- gas-phase electron-impact dissociative ionization e + SeH(NiPr<sub>2</sub>) → Se(NiPr<sub>2</sub>)⁺ + H + 2e: ωB97M-V//ωB97X-D3(BJ) (remark: not checked against measurements) thermochemical threshold energy at 0 K 9.95 eV
- the gas-phase dissociative electron attachment e⁻ + Mg(NH2)(OtBu) → Mg(OtBu)⁻ + NH2: CCSD(T)//ωB97X-D3(BJ) (remark: not checked against measurements) thermochemical threshold energy at 0 K 2.29 eV